Calculations on scheelite-type barium tungstate with r2SCAN meta-GGA yield a volume of 16.8 Å³ per atom. Calculations on In_{Hf}-Sc_{Hf} in monoclinic hafnia [P21/c] with r2SCAN meta-GGA (remark: the host may rearrange around In_Hf–Sc_Hf(+1)) yield a transition level above valence band (+1/0) of 0.64 eV. With r2SCAN meta-GGA, we obtain for a randomly substituted solid solution of Pd0.746Al0.254 [Fm-3m] a mixing energy of -556.9 meV/atom, an interaction parameter of -2.939 eV per shared site, a net spin moment of 0.00 μB/atom, a density of 9.76 g/cm³ and a volume above Vegard's law of -3.5 %. With r2SCAN+rVV10, we obtain for a randomly substituted solid solution of GaSeS (S fraction 0.896) [P63/mmc] a volume of 21.9 Å³ per atom.